When the C_i–Sb_Si complex in diamond cubic silicon (charge -1, atom: Sb with 5 Si at 2.56 to 2.88 Å, part of the defect) is calculated with PBEsol ΔSCF on r²SCAN geometries (remark: such values missed their lab check, which had only other elements; one k-point can split like atoms by about 0.3 eV), the Sb 3d core-level shift with respect to Sb_Si in the +1 charge state is -0.85 eV.